First-principles data

With PBEsol, we obtain for CoNiCu<sub>6</sub> [Cmmm, No. 65] a density of states within about 0.2 eV of the Fermi level of 0.608 states/eV per atom, a spin polarisation near the Fermi level of -30.16 % and a largest spin moment on one atom of 1.583 μB.